According to r2SCAN, the (Hf_In–V_O) defect complex in cubic In₂O₃ (6-fold O-coordinated In site, mean distance 2.19 Å, total magnetic moment 1 μB for q = +2 and 0 μB for q = +1) (remark: the pair isn't bound at some charges; the host also self-traps holes; such values missed their lab check) has a PL FWHM (0 K, hole capture, initial charge +1) of 0.38 eV.
According to r2SCAN + Kubo-Greenwood on PBEsol geometries, a random distribution of W on the Al sublattice of NiAl in Pm3̄m, #221 (concentration 6% on the aluminum sublattice, 2.8 per 100 sites overall, frozen ions, orientationally averaged) has a residual (zero-temperature) resistivity of 46.1 μΩ-cm and a residual electrical resistivity normalized by defect concentration of 16 μΩ cm per % of sites.
At the r2SCAN level, an O atom (bonded to 1 Ga and 3 Zn; to 1 Ga and 2 Zn without the defect; 2.46 Å from the defect) at interstitial H (charge -1; as H on metal; nearest metals Zn at 1.7 Å, Ga at 1.7 Å, Zn at 2.5 Å, Zn at 2.9 Å and Zn at 3.1 Å) in amorphous In-Ga-Zn oxide (In:Ga:Zn = 1:3:6) (remark: not checked against measurements; a learned potential made the glass; usually not the lowest form at this charge; without the cell's charged background, about 0.2 eV higher per unit of positive charge; with the core hole its sign may differ) shows an initial-state O 1s core-level shift (CLS) from the mean O binding energy in the defect-free film of -0.67 eV and an O 1s binding energy shift in the initial-state approximation, relative to the same atom without the defect of -0.14 eV.
According to PW6B95-D3(BJ)//ωB97X-D3(BJ), the gas-phase oxidative addition Ru(CO)4 + H2S → RuH(SH)(CO)4 (remark: the same calculation in ωB97M-V missed its lab check on activation energies) has an activation enthalpy ΔH‡ at 298 K for the singlet pathway from isolated reactants of -19.7 kJ mol⁻¹.
At the HSE06 level, a Cr_Si center in sinoite (Si₂N₂O) (q = -1, S = 3/2, approximately C1 symmetry) shows a total chromium spin population of 2.76 electrons, a total nitrogen spin population of 0.10 electrons, a total oxygen spin population of 0.07 electrons and a total silicon spin population of 0.06 electrons.
According to r2SCAN on HSE06 geometries, the (V_O–V_O) defect complex in β-Ga₂O₃ (charge +1, spin 1/2, on the O site with 3 Ga at a mean 1.91 Å and the O site with 3 Ga at a mean 1.87 Å, about C1 symmetry, nucleus: Ga with 3 O at 1.87 to 1.91 Å and 1 Ga at 2.56 Å, 2.56 Å from the atom with the most spin) (remark: this charge is never the stable one) has a ⁶⁹Ga quadrupolar coupling constant C_Q of 27.6 MHz and a local spin population from Voronoi analysis of 0.140 electrons.
At the harmonic transition-state theory on r2SCAN+rVV10//rev-vdW-DF2 level, the dissociation of adsorbed CH₂CHCHC into adsorbed CHCHCHC and H on Ni/Si-terminated NiSi(010) (b < a < c setting) (remark: the same calculation in rev-vdW-DF2 missed its lab check on barriers) shows a lg(k_fwd/s⁻¹) at 200 °C of 4.9, a lg(k_fwd/s⁻¹) at 300 °C of 6.3 and a lg(k_fwd/s⁻¹) at 400 °C of 7.4.
At the PBEsol on r2SCAN geometries level, substitutional P on the Ti site in amorphous TiSi (avg. over sites) (remark: not checked against measurements; a learned potential made the glass; other atoms move most in some hops; some hops don't start from their lowest state; sites were chosen for an easy hop of the host's atom) shows a migration barrier into a neighboring Ti vacancy of 0.36 eV.
At the r2SCAN with HSE06 band edges level, a Bi_Ti center in tetragonal BaTiO₃ (remark: the perfect host is probably unstable at 0 K; such peaks were too low in GaN; this method missed its lab check on levels) shows a luminescence band maximum for radiative capture of a hole by the defect with charge -1 of 0.95 eV.
At the ωB97M-V//ωB97X-D3(BJ) level, the gas-phase ligand exchange SiH(OCH3)3 + BH3 → SiH2(OCH3)2 + BH2OCH3 (remark: not checked against measurements) shows a molar reaction enthalpy Δ_rH at T = 298 K of -35.5 kJ mol⁻¹, a Gibbs free energy of the products relative to the reactants at 100 °C and 1 bar of -40.0 kJ mol⁻¹, a Gibbs free energy of the products relative to the reactants at 200 °C and 1 bar of -41.8 kJ mol⁻¹, a Gibbs free energy of the products relative to the reactants at 300 °C and 1 bar of -43.6 kJ mol⁻¹ and a Gibbs free energy of the products relative to the reactants at 400 °C and 1 bar of -45.4 kJ mol⁻¹.
At the PBEsol ΔSCF on r2SCAN+rVV10 geometries level, a C atom (in a molecule with no bond to the surface; bonded to 2 C; one of 2 alike) of intact adsorbed 3-hexyne on amorphous HfO2 with 6.7 OH per nm² (coverage 0.84 per nm²) (remark: its lab check passed, but had no case like this; one small patch, and a learned potential made the glass) shows a C 1s core-level binding energy (CLBE, from the surface's pre-adsorption vacuum level, aligned to one measured peak) of 289.14 eV.
At the LDA level, an anti-aligned CdI₂ bilayer in the AbC AcB registry (stacking notation starts at the bottom, capitals mark anions) (remark: not checked against measurements) shows a vacuum-aligned VBM (upper-side vacuum) of -6.279 eV and a conduction band edge with respect to the vacuum level above the slab of -4.115 eV.